formula; space group; method; B_0 [GPa]
Cu2In2S6Si; No. 5; r²SCAN; 58
O6Sn2Ti; No. 136; r2SCAN+rVV10; 222
MnPt2Se6; No. 162; r²SCAN; 26
LiNaO4Zn3; No. 8; r²SCAN; 95
Cu2F2H3KO8P2; No. 12; r2SCAN+U+rVV10; 56
CaCe2N4Th; No. 65; r²SCAN; 120
MgZrAl2; P4/mmm; r²SCAN; 93
B5LaMgO10; No. 14; r²SCAN; 155